Relaxed structures from a DFT study of the reaction O-AlMe(OiPr)* + N2O → O-Al(OMe)(OiPr)* + N2 (oxidant's insertion; following O-H* + AlMe2(OiPr) → O-AlMe(OiPr)* + CH4; the grafted Al is bonded to one O and one OH of the surface) on hydroxylated α-Al2O3(0001), with 15.3 bridging OH per nm²

They can include metastable forms, forms that only their symmetry keeps from distorting, and reference structures, such as a clean host or a free molecule. Many lattices were held, and may come from another functional. Learned potentials proposed many of the starting structures, and made any amorphous part.

A slab (50 Al, 4 C, 30 H, 2 N and 86 O atoms), relaxed in r2SCAN+rVV10 with the first 35 atoms held:
172
Lattice="12.5758 0 0 -6.2879 10.891 0 0 0 25" pbc="T T F"
Al 0.001 0 6
Al 8.085 1.556 6
Al 3.594 3.112 6
Al -0.897 4.668 6
Al 7.187 6.224 6
Al 2.696 7.78 6
Al -1.796 9.335 6
O 11.002 0.59 6.137
O 1.299 1.069 6.137
O 3.871 1.453 6.137
O 6.511 2.146 6.137
O 9.383 2.625 6.137
O -0.621 3.009 6.137
O 2.019 3.702 6.137
O 4.892 4.181 6.137
O 7.464 4.565 6.137
O -2.472 5.258 6.137
O 0.401 5.737 6.137
O 2.972 6.121 6.137
O 5.612 6.814 6.137
O -4.091 7.293 6.137
O -1.519 7.677 6.137
O 1.121 8.369 6.137
O 3.994 8.848 6.137
O 6.565 9.233 6.137
O -3.37 9.925 6.137
O -0.498 10.404 6.137
O 2.074 10.788 6.137
Al 5.39 1.038 7.002
Al 0.899 2.594 7.002
Al 8.984 4.149 7.002
Al 4.492 5.705 7.002
Al 0.001 7.261 7.002
Al -4.49 8.817 7.002
Al 3.594 10.373 7.002
Al 2.696 0.518 7.278
Al 10.78 2.075 7.278
Al 6.29 3.631 7.279
Al 1.796 5.187 7.276
Al -2.694 6.743 7.278
Al 5.392 8.298 7.28
Al 0.898 9.856 7.278
O 4.279 0.069 8.281
O 6.79 0.561 8.279
O 9.601 0.932 8.278
O -0.214 1.617 8.278
O 2.298 2.111 8.271
O 5.11 2.489 8.278
O 7.87 3.179 8.28
O 10.381 3.669 8.273
O 0.614 4.041 8.273
O 3.376 4.735 8.283
O 5.887 5.227 8.279
O 8.699 5.599 8.277
O -1.117 6.294 8.271
O 1.4 6.788 8.274
O 4.205 7.154 8.282
O 6.971 7.845 8.279
O -3.093 8.339 8.275
O -0.281 8.715 8.279
O 2.478 9.404 8.283
O 4.991 9.892 8.278
O -4.772 10.265 8.275
Al 3.598 3.102 9.145
Al -0.904 4.669 9.149
Al 2.692 7.784 9.149
Al -6.282 10.883 9.15
Al 8.089 1.559 9.151
Al 7.19 6.222 9.152
Al -1.798 9.337 9.152
Al 5.393 1.038 9.613
Al 0.89 2.577 9.595
Al 8.984 4.155 9.613
Al 4.49 5.709 9.605
Al -0.013 7.275 9.601
Al -4.485 8.815 9.61
Al 3.597 10.377 9.609
O 2.205 3.572 10.44
O 0.214 5.639 10.417
O 8.368 0.129 10.461
O 11.192 0.477 10.467
O 1.121 0.957 10.456
O 3.875 1.681 10.463
O 6.696 2.039 10.47
O 9.201 2.523 10.465
O -0.612 3.23 10.457
O 4.695 4.083 10.471
O 7.457 4.79 10.461
O -2.279 5.14 10.46
O 2.953 6.348 10.47
O 5.794 6.704 10.463
O 8.3 7.184 10.466
O -1.526 7.908 10.454
O 1.306 8.254 10.483
O 3.813 8.739 10.462
O 6.57 9.456 10.458
O -3.178 9.815 10.463
O -0.673 10.298 10.467
Al 1.758 5.148 11.271
Al 2.71 0.515 11.391
Al 10.788 2.076 11.39
Al 6.287 3.634 11.395
Al -2.69 6.729 11.399
Al 5.404 8.302 11.386
Al 0.915 9.869 11.386
Al -0.007 0.02 11.716
Al 8.072 1.588 11.72
Al 3.565 3.147 11.718
Al -0.881 4.668 11.732
Al 7.159 6.245 11.72
Al 2.705 7.806 11.723
Al -1.801 9.338 11.718
O -1.326 6.208 12.523
O 6.946 0.451 12.605
H 4.834 0.595 12.649
O 9.61 1.108 12.576
O -0.395 1.551 12.609
O 2.445 2.016 12.594
H 0.358 2.172 12.604
O 5.095 2.686 12.579
O 7.659 3.104 12.627
O -2.013 3.538 12.617
O 0.658 4.355 12.61
O 3.116 4.725 12.578
O 6.026 5.119 12.602
H 3.873 5.344 12.614
O 8.681 5.763 12.577
O 4.226 7.314 12.559
O 6.766 7.771 12.621
O -2.946 8.227 12.603
H 7.527 8.38 12.644
O -0.243 8.868 12.58
O 2.29 9.332 12.612
O 5.151 9.782 12.604
H 3.041 9.951 12.65
O -4.757 10.445 12.567
O -2.204 10.867 12.62
H 8.402 3.734 12.656
O 1.555 6.735 12.729
H 0.697 7.225 12.705
H 7.34 0.179 13.439
H -1.594 3.27 13.442
H 6.406 4.849 13.443
H 5.541 9.488 13.432
H 9.753 1.426 13.469
H 2.786 1.748 13.452
H 5.266 2.924 13.491
H 8.835 6.021 13.487
H -1.066 6.298 13.47
H 4.371 7.536 13.48
H -2.602 7.998 13.47
H -0.127 9.171 13.484
H -4.605 10.703 13.478
Al 1.325 5.303 13.949
O -0.066 6.111 14.748
H 2.864 3.657 15.206
H -2.399 4.998 15.236
N 1.109 1.176 15.325
N 0.243 1.896 15.359
O -0.665 2.648 15.413
C 2.493 4.67 15.404
H 3.39 5.302 15.457
H -2.552 6.75 15.517
C -2.133 5.815 15.914
C -0.618 5.941 16.031
H 2.049 4.673 16.405
H -0.236 5.013 16.485
H -0.606 8.042 16.503
H -2.599 5.63 16.885
C -0.221 7.107 16.923
H 0.868 7.181 16.978
H -0.616 6.994 17.936

A slab (50 Al, 4 C, 30 H and 85 O atoms), relaxed in r2SCAN+rVV10 with the first 35 atoms held:
169
Lattice="12.5758 0 0 -6.2879 10.891 0 0 0 25" pbc="T T F"
Al 0.001 0 6
Al 8.085 1.556 6
Al 3.594 3.112 6
Al -0.897 4.668 6
Al 7.187 6.224 6
Al 2.696 7.78 6
Al -1.796 9.335 6
O 11.002 0.59 6.137
O 1.299 1.069 6.137
O 3.871 1.453 6.137
O 6.511 2.146 6.137
O 9.383 2.625 6.137
O -0.621 3.009 6.137
O 2.019 3.702 6.137
O 4.892 4.181 6.137
O 7.464 4.565 6.137
O -2.472 5.258 6.137
O 0.401 5.737 6.137
O 2.972 6.121 6.137
O 5.612 6.814 6.137
O -4.091 7.293 6.137
O -1.519 7.677 6.137
O 1.121 8.369 6.137
O 3.994 8.848 6.137
O 6.565 9.233 6.137
O -3.37 9.925 6.137
O -0.498 10.404 6.137
O 2.074 10.788 6.137
Al 5.39 1.038 7.002
Al 0.899 2.594 7.002
Al 8.984 4.149 7.002
Al 4.492 5.705 7.002
Al 0.001 7.261 7.002
Al -4.49 8.817 7.002
Al 3.594 10.373 7.002
Al 2.696 0.518 7.277
Al 10.78 2.075 7.279
Al 6.291 3.631 7.278
Al 1.796 5.187 7.276
Al -2.694 6.743 7.279
Al 5.392 8.298 7.28
Al 0.899 9.856 7.278
O 4.278 0.069 8.28
O 6.79 0.562 8.278
O 9.601 0.933 8.278
O -0.214 1.617 8.279
O 2.298 2.11 8.271
O 5.109 2.489 8.277
O 7.87 3.179 8.28
O 10.381 3.669 8.275
O 0.614 4.041 8.273
O 3.375 4.735 8.282
O 5.888 5.227 8.278
O 8.7 5.599 8.277
O -1.117 6.294 8.271
O 1.4 6.789 8.273
O 4.205 7.154 8.282
O 6.972 7.844 8.279
O -3.093 8.339 8.276
O -0.281 8.715 8.28
O 2.478 9.404 8.283
O 4.991 9.892 8.279
O -4.772 10.265 8.276
Al 3.597 3.102 9.142
Al -0.903 4.67 9.15
Al 2.692 7.784 9.15
Al 8.09 1.56 9.152
Al 7.191 6.222 9.152
Al -1.798 9.338 9.152
Al -6.282 10.882 9.152
Al 5.394 1.039 9.612
Al 0.888 2.575 9.597
Al 8.985 4.154 9.614
Al 4.49 5.709 9.604
Al -0.013 7.275 9.601
Al -4.486 8.814 9.611
Al 3.597 10.378 9.61
O 2.206 3.571 10.437
O 0.214 5.64 10.419
O 8.366 0.129 10.46
O 11.193 0.479 10.468
O 1.12 0.957 10.459
O 3.875 1.68 10.463
O 6.695 2.039 10.47
O 9.201 2.524 10.467
O -0.611 3.23 10.46
O 4.696 4.082 10.467
O 7.459 4.79 10.461
O -2.277 5.141 10.462
O 2.952 6.349 10.467
O 5.795 6.705 10.462
O 8.302 7.184 10.468
O -1.526 7.906 10.456
O 1.305 8.254 10.482
O 3.811 8.739 10.462
O 6.57 9.456 10.46
O -3.179 9.814 10.464
O -0.676 10.299 10.465
Al 1.761 5.147 11.267
Al 2.708 0.515 11.389
Al 10.791 2.076 11.397
Al 6.287 3.635 11.393
Al -2.688 6.727 11.402
Al 5.403 8.302 11.387
Al 0.913 9.869 11.384
Al -0.011 0.024 11.721
Al 8.071 1.589 11.722
Al 3.565 3.145 11.713
Al -0.875 4.668 11.734
Al 7.16 6.245 11.717
Al 2.702 7.807 11.725
Al -1.802 9.339 11.715
O -1.317 6.211 12.533
O 6.942 0.452 12.605
O 9.608 1.104 12.571
O -0.406 1.544 12.623
O 2.445 2.015 12.596
O 5.093 2.686 12.578
O 7.656 3.105 12.627
O -2.013 3.542 12.617
O 0.664 4.357 12.609
O 3.12 4.724 12.564
O 6.024 5.12 12.598
H 3.875 5.343 12.607
O 8.683 5.762 12.577
O 4.225 7.311 12.557
O 6.766 7.769 12.622
O -2.945 8.226 12.607
H 7.523 8.381 12.642
O -0.245 8.874 12.575
O 2.288 9.333 12.614
O 5.146 9.779 12.599
H 3.039 9.953 12.646
O -4.758 10.44 12.564
O -2.207 10.866 12.623
H 4.833 0.592 12.652
H 0.345 2.164 12.665
H 8.401 3.733 12.659
O 1.559 6.734 12.732
H 0.687 7.197 12.699
H 7.331 0.179 13.441
H -1.602 3.286 13.449
H 6.397 4.849 13.441
H 5.519 9.497 13.438
H 9.771 1.388 13.472
H 2.801 1.759 13.451
H 5.264 2.929 13.489
H 8.824 6.025 13.488
H -1.105 6.245 13.496
H 4.372 7.522 13.48
H -2.591 7.998 13.47
H -0.13 9.19 13.474
H -4.592 10.681 13.476
Al 1.353 5.284 13.95
O -0.099 5.938 14.782
H 3.051 3.788 15.129
H -0.95 8.457 15.342
C 2.608 4.761 15.374
H 3.454 5.459 15.44
H 0.83 8.344 15.385
C -0.093 8.07 15.909
C -0.198 6.553 16.043
H -2.353 6.487 16.086
H 2.183 4.68 16.379
C -1.509 6.146 16.699
H 0.632 6.215 16.685
H -1.568 5.059 16.783
H -0.095 8.559 16.888
H -1.615 6.582 17.696

A slab (50 Al, 4 C, 30 H and 86 O atoms), relaxed in r2SCAN+rVV10 with the first 35 atoms held:
170
Lattice="12.5758 0 0 -6.2879 10.891 0 0 0 25" pbc="T T F"
Al 0.001 0 6
Al 8.085 1.556 6
Al 3.594 3.112 6
Al -0.897 4.668 6
Al 7.187 6.224 6
Al 2.696 7.78 6
Al -1.796 9.335 6
O 11.002 0.59 6.137
O 1.299 1.069 6.137
O 3.871 1.453 6.137
O 6.511 2.146 6.137
O 9.383 2.625 6.137
O -0.621 3.009 6.137
O 2.019 3.702 6.137
O 4.892 4.181 6.137
O 7.464 4.565 6.137
O -2.472 5.258 6.137
O 0.401 5.737 6.137
O 2.972 6.121 6.137
O 5.612 6.814 6.137
O -4.091 7.293 6.137
O -1.519 7.677 6.137
O 1.121 8.369 6.137
O 3.994 8.848 6.137
O 6.565 9.233 6.137
O -3.37 9.925 6.137
O -0.498 10.404 6.137
O 2.074 10.788 6.137
Al 5.39 1.038 7.002
Al 0.899 2.594 7.002
Al 8.984 4.149 7.002
Al 4.492 5.705 7.002
Al 0.001 7.261 7.002
Al -4.49 8.817 7.002
Al 3.594 10.373 7.002
Al 2.695 0.517 7.277
Al 10.78 2.075 7.279
Al 6.291 3.631 7.278
Al 1.796 5.187 7.275
Al -2.694 6.743 7.279
Al 5.392 8.298 7.28
Al 0.899 9.856 7.278
O 4.279 0.069 8.281
O 6.79 0.562 8.278
O 9.601 0.933 8.278
O -0.214 1.616 8.278
O 2.298 2.11 8.27
O 5.11 2.49 8.278
O 7.87 3.179 8.28
O 10.381 3.669 8.274
O 0.614 4.041 8.272
O 3.376 4.735 8.282
O 5.887 5.227 8.279
O 8.7 5.599 8.277
O -1.117 6.295 8.269
O 1.401 6.789 8.272
O 4.206 7.154 8.282
O 6.972 7.844 8.28
O -3.093 8.339 8.276
O -0.282 8.715 8.28
O 2.478 9.405 8.282
O 4.991 9.892 8.278
O -4.772 10.264 8.276
Al 3.598 3.102 9.142
Al -0.905 4.67 9.147
Al 2.692 7.785 9.148
Al 8.09 1.56 9.153
Al 7.192 6.222 9.153
Al -1.799 9.338 9.154
Al -6.282 10.881 9.152
Al 5.395 1.038 9.612
Al 0.887 2.573 9.595
Al 8.986 4.155 9.615
Al 4.493 5.71 9.603
Al -0.014 7.278 9.598
Al -4.485 8.813 9.612
Al 3.597 10.378 9.61
O 2.209 3.569 10.433
O 0.212 5.642 10.41
O 8.366 0.13 10.459
O 11.194 0.478 10.467
O 1.122 0.957 10.459
O 3.876 1.681 10.464
O 6.695 2.04 10.47
O 9.202 2.524 10.467
O -0.612 3.229 10.455
O 4.692 4.086 10.474
O 7.459 4.79 10.46
O -2.277 5.142 10.462
O 2.953 6.346 10.467
O 5.795 6.705 10.463
O 8.303 7.183 10.469
O -1.524 7.905 10.458
O 1.305 8.255 10.48
O 3.812 8.738 10.462
O 6.57 9.455 10.46
O -3.178 9.813 10.465
O -0.675 10.299 10.466
Al 1.757 5.145 11.244
Al 2.709 0.515 11.389
Al 10.792 2.076 11.399
Al 6.287 3.635 11.394
Al -2.684 6.725 11.408
Al 5.403 8.3 11.389
Al 0.913 9.87 11.386
Al -0.01 0.023 11.721
Al 8.072 1.59 11.723
Al 3.564 3.144 11.714
Al -0.873 4.666 11.73
Al 7.163 6.245 11.719
Al 2.7 7.809 11.723
Al -1.801 9.338 11.719
O -1.307 6.208 12.539
O 6.941 0.454 12.603
O 9.608 1.105 12.571
O -0.406 1.542 12.621
O 2.449 2.015 12.602
O 5.092 2.691 12.579
O 7.657 3.106 12.626
O -2.01 3.543 12.616
O 0.676 4.345 12.582
O 3.101 4.726 12.587
O 6.026 5.12 12.598
H 3.858 5.346 12.622
O 8.686 5.762 12.579
O 4.219 7.308 12.561
O 6.765 7.768 12.623
O -2.94 8.223 12.611
H 7.521 8.381 12.646
O -0.243 8.875 12.577
O 2.288 9.334 12.612
O 5.145 9.778 12.598
H 3.038 9.955 12.646
O -4.756 10.439 12.563
O -2.206 10.867 12.622
H 4.836 0.591 12.651
H 0.343 2.164 12.667
H 8.402 3.733 12.659
O 1.551 6.738 12.72
H 0.675 7.194 12.689
H 7.322 0.184 13.444
H 2.82 1.746 13.447
H 6.402 4.847 13.44
H 5.512 9.5 13.442
H 9.773 1.384 13.473
H 5.252 2.945 13.489
H -1.606 3.301 13.456
H 8.826 6.02 13.491
H -1.093 6.199 13.504
H 4.358 7.53 13.483
H -2.577 7.991 13.469
H -0.122 9.175 13.481
H -4.594 10.682 13.475
Al 1.387 5.277 13.902
O -0.08 5.821 14.764
H 4.457 5.149 14.912
H 3.833 3.499 15.101
O 2.411 5.004 15.262
C 3.706 4.542 15.445
H -0.829 8.345 15.41
H 0.944 8.156 15.45
C 0.011 7.907 15.967
H -2.316 6.412 16.069
C -0.157 6.392 16.052
H 3.963 4.559 16.512
H -1.597 4.934 16.736
C -1.491 6.02 16.679
H 0.657 5.987 16.67
H 0.03 8.368 16.959
H -1.59 6.434 17.687

A slab (50 Al, 4 C, 30 H and 86 O atoms), relaxed in r2SCAN+rVV10 with the first 35 atoms held:
170
Lattice="12.5758 0 0 -6.2879 10.891 0 0 0 25" pbc="T T F"
Al 0.001 0 6
Al 8.085 1.556 6
Al 3.594 3.112 6
Al -0.897 4.668 6
Al 7.187 6.224 6
Al 2.696 7.78 6
Al -1.796 9.335 6
O 11.002 0.59 6.137
O 1.299 1.069 6.137
O 3.871 1.453 6.137
O 6.511 2.146 6.137
O 9.383 2.625 6.137
O -0.621 3.009 6.137
O 2.019 3.702 6.137
O 4.892 4.181 6.137
O 7.464 4.565 6.137
O -2.472 5.258 6.137
O 0.401 5.737 6.137
O 2.972 6.121 6.137
O 5.612 6.814 6.137
O -4.091 7.293 6.137
O -1.519 7.677 6.137
O 1.121 8.369 6.137
O 3.994 8.848 6.137
O 6.565 9.233 6.137
O -3.37 9.925 6.137
O -0.498 10.404 6.137
O 2.074 10.788 6.137
Al 5.39 1.038 7.002
Al 0.899 2.594 7.002
Al 8.984 4.149 7.002
Al 4.492 5.705 7.002
Al 0.001 7.261 7.002
Al -4.49 8.817 7.002
Al 3.594 10.373 7.002
Al 2.696 0.518 7.277
Al 10.78 2.075 7.278
Al 6.291 3.631 7.279
Al 1.796 5.187 7.275
Al -2.694 6.743 7.279
Al 5.392 8.298 7.28
Al 0.898 9.856 7.278
O 4.279 0.069 8.281
O 6.79 0.562 8.279
O 9.601 0.933 8.277
O -0.214 1.616 8.277
O 2.298 2.11 8.27
O 5.11 2.49 8.278
O 7.869 3.179 8.28
O 10.38 3.669 8.273
O 0.614 4.041 8.272
O 3.376 4.735 8.282
O 5.887 5.227 8.279
O 8.7 5.599 8.278
O -1.118 6.295 8.269
O 1.401 6.789 8.272
O 4.206 7.154 8.281
O 6.972 7.844 8.28
O -3.093 8.34 8.276
O -0.282 8.715 8.28
O 2.478 9.405 8.282
O 4.991 9.892 8.278
O -4.771 10.265 8.276
Al 3.598 3.102 9.143
Al -0.905 4.669 9.146
Al 2.692 7.785 9.147
Al 8.09 1.559 9.152
Al 7.192 6.223 9.154
Al -1.799 9.338 9.154
Al -6.282 10.881 9.152
Al 5.394 1.038 9.613
Al 0.887 2.573 9.594
Al 8.984 4.155 9.615
Al 4.493 5.71 9.603
Al -0.015 7.278 9.599
Al -4.484 8.813 9.612
Al 3.597 10.378 9.609
O 2.209 3.57 10.434
O 0.211 5.641 10.407
O 8.366 0.13 10.458
O 11.194 0.477 10.466
O 1.122 0.957 10.458
O 3.875 1.682 10.463
O 6.694 2.04 10.472
O 9.201 2.524 10.467
O -0.613 3.229 10.453
O 4.691 4.087 10.476
O 7.458 4.79 10.462
O -2.279 5.139 10.463
O 2.953 6.346 10.466
O 5.795 6.705 10.463
O 8.303 7.183 10.469
O -1.525 7.907 10.457
O 1.305 8.255 10.479
O 3.813 8.738 10.46
O 6.57 9.456 10.459
O -3.178 9.814 10.465
O -0.675 10.298 10.469
Al 1.754 5.147 11.243
Al 2.71 0.515 11.389
Al 10.791 2.074 11.392
Al 6.286 3.635 11.398
Al -2.685 6.726 11.407
Al 5.405 8.301 11.388
Al 0.914 9.869 11.386
Al -0.009 0.022 11.72
Al 8.071 1.59 11.722
Al 3.561 3.148 11.717
Al -0.877 4.665 11.73
Al 7.162 6.245 11.72
Al 2.704 7.809 11.721
Al -1.801 9.337 11.721
O -1.317 6.202 12.532
O 6.942 0.452 12.603
O 9.609 1.103 12.569
O -0.403 1.543 12.62
O 2.445 2.015 12.597
O 5.089 2.691 12.581
O 7.657 3.105 12.628
O -2.005 3.535 12.622
O 0.673 4.345 12.58
O 3.1 4.733 12.592
O 6.025 5.121 12.602
H 3.859 5.352 12.62
O 8.682 5.763 12.581
O 4.223 7.309 12.559
O 6.766 7.769 12.622
O -2.94 8.223 12.611
H 7.524 8.38 12.646
O -0.242 8.869 12.581
O 2.289 9.334 12.607
O 5.146 9.779 12.597
H 3.039 9.956 12.643
O -4.756 10.44 12.564
O -2.206 10.867 12.622
H 4.835 0.593 12.651
H 0.35 2.161 12.658
H 8.398 3.735 12.663
O 1.556 6.739 12.72
H 0.695 7.224 12.707
H 7.325 0.182 13.443
H 2.809 1.751 13.446
H -1.57 3.249 13.432
H 6.405 4.85 13.443
H 5.513 9.501 13.441
H 9.77 1.384 13.471
H 5.243 2.941 13.493
H 8.829 6.031 13.49
H -1.033 6.26 13.48
H 4.364 7.531 13.481
H -2.579 7.983 13.469
H -0.123 9.168 13.485
H -4.591 10.683 13.475
Al 1.38 5.285 13.898
O -0.019 6.023 14.735
H 4.354 4.66 14.965
H 3.495 3.11 15.071
H -2.448 5.03 15.056
O 2.303 4.802 15.272
C 3.511 4.145 15.457
H -2.408 6.696 15.688
C -2.089 5.662 15.876
C -0.568 5.604 15.968
H -0.272 4.561 16.171
H 3.742 4.083 16.528
H -2.563 5.329 16.803
H -0.318 7.516 16.926
H 1.052 6.401 17.127
C -0.037 6.471 17.098
H -0.44 6.157 18.066

A slab (50 Al, 4 C, 30 H and 86 O atoms), relaxed in r2SCAN+rVV10 with the first 35 atoms held:
170
Lattice="12.5758 0 0 -6.2879 10.891 0 0 0 25" pbc="T T F"
Al 0.001 0 6
Al 8.085 1.556 6
Al 3.594 3.112 6
Al -0.897 4.668 6
Al 7.187 6.224 6
Al 2.696 7.78 6
Al -1.796 9.335 6
O 11.002 0.59 6.137
O 1.299 1.069 6.137
O 3.871 1.453 6.137
O 6.511 2.146 6.137
O 9.383 2.625 6.137
O -0.621 3.009 6.137
O 2.019 3.702 6.137
O 4.892 4.181 6.137
O 7.464 4.565 6.137
O -2.472 5.258 6.137
O 0.401 5.737 6.137
O 2.972 6.121 6.137
O 5.612 6.814 6.137
O -4.091 7.293 6.137
O -1.519 7.677 6.137
O 1.121 8.369 6.137
O 3.994 8.848 6.137
O 6.565 9.233 6.137
O -3.37 9.925 6.137
O -0.498 10.404 6.137
O 2.074 10.788 6.137
Al 5.39 1.038 7.002
Al 0.899 2.594 7.002
Al 8.984 4.149 7.002
Al 4.492 5.705 7.002
Al 0.001 7.261 7.002
Al -4.49 8.817 7.002
Al 3.594 10.373 7.002
Al 2.695 0.517 7.278
Al 10.78 2.076 7.279
Al 6.291 3.631 7.28
Al 1.795 5.187 7.275
Al -2.695 6.743 7.278
Al 5.392 8.298 7.281
Al 0.899 9.857 7.278
O 4.278 0.069 8.281
O 6.79 0.561 8.279
O 9.601 0.932 8.278
O -0.214 1.617 8.278
O 2.298 2.11 8.27
O 5.11 2.49 8.278
O 7.869 3.179 8.281
O 10.381 3.669 8.274
O 0.614 4.041 8.273
O 3.376 4.735 8.282
O 5.888 5.227 8.279
O 8.7 5.599 8.277
O -1.117 6.294 8.27
O 1.4 6.789 8.273
O 4.206 7.154 8.281
O 6.972 7.844 8.28
O -3.093 8.339 8.276
O -0.282 8.715 8.28
O 2.478 9.404 8.282
O 4.991 9.892 8.278
O -4.772 10.265 8.276
Al 3.597 3.102 9.142
Al -0.905 4.669 9.148
Al 2.693 7.785 9.147
Al 8.09 1.559 9.153
Al 7.192 6.221 9.153
Al -1.799 9.337 9.152
Al -6.282 10.882 9.152
Al 5.393 1.038 9.612
Al 0.887 2.576 9.596
Al 8.985 4.154 9.615
Al 4.493 5.709 9.603
Al -0.014 7.277 9.599
Al -4.485 8.812 9.612
Al 3.597 10.379 9.61
O 2.207 3.572 10.436
O 0.21 5.641 10.413
O 8.366 0.128 10.46
O 11.193 0.478 10.467
O 1.121 0.958 10.459
O 3.874 1.681 10.462
O 6.695 2.038 10.471
O 9.201 2.522 10.467
O -0.614 3.23 10.457
O 4.692 4.085 10.474
O 7.457 4.79 10.461
O -2.278 5.141 10.463
O 2.956 6.346 10.464
O 5.795 6.705 10.462
O 8.303 7.183 10.468
O -1.524 7.906 10.459
O 1.305 8.254 10.481
O 3.813 8.738 10.46
O 6.571 9.456 10.46
O -3.179 9.814 10.464
O -0.675 10.299 10.467
Al 1.755 5.151 11.252
Al 2.707 0.515 11.389
Al 10.79 2.075 11.398
Al 6.286 3.634 11.395
Al -2.685 6.725 11.408
Al 5.406 8.301 11.389
Al 0.913 9.868 11.386
Al -0.01 0.023 11.721
Al 8.071 1.588 11.723
Al 3.564 3.145 11.713
Al -0.878 4.665 11.733
Al 7.161 6.245 11.719
Al 2.706 7.808 11.718
Al -1.804 9.337 11.716
O -1.317 6.203 12.541
O 6.945 0.449 12.608
H 4.831 0.596 12.649
O 9.607 1.102 12.571
O -0.407 1.543 12.622
O 2.447 2.016 12.599
O 5.092 2.688 12.576
O 7.655 3.104 12.628
O -2.014 3.54 12.616
O 0.668 4.345 12.593
O 3.103 4.724 12.588
O 6.024 5.119 12.598
H 3.86 5.345 12.622
O 8.683 5.76 12.576
O 4.224 7.309 12.559
O 6.766 7.768 12.622
O -2.944 8.224 12.607
H 7.523 8.38 12.647
O -0.25 8.875 12.587
O 2.288 9.33 12.611
O 5.145 9.779 12.597
H 3.039 9.95 12.647
O -4.757 10.443 12.568
O -2.207 10.867 12.621
H 0.34 2.167 12.667
H 8.401 3.73 12.659
O 1.569 6.723 12.707
H 0.696 7.183 12.699
H 7.341 0.179 13.442
H 2.813 1.752 13.448
H 6.398 4.846 13.44
H 5.513 9.504 13.442
H 9.776 1.379 13.473
H 5.25 2.93 13.49
H -1.611 3.294 13.455
H 8.832 6.012 13.488
H -1.038 6.233 13.492
H 4.363 7.535 13.481
H -2.588 7.995 13.469
H -0.149 9.228 13.475
H -4.597 10.71 13.474
Al 1.396 5.264 13.909
O -0.031 5.938 14.743
H 4.429 4.682 14.893
H 3.555 3.146 15.064
H 1.079 8.333 15.1
O 2.388 4.855 15.261
C 3.596 4.19 15.424
C -0.125 6.716 15.92
H -1.081 7.271 15.864
C 1.004 7.739 16.017
H 1.958 7.223 16.161
H 3.86 4.15 16.489
H 0.844 8.417 16.86
H -0.993 5.108 17.069
C -0.167 5.82 17.148
H 0.768 5.259 17.217
H -0.301 6.408 18.062
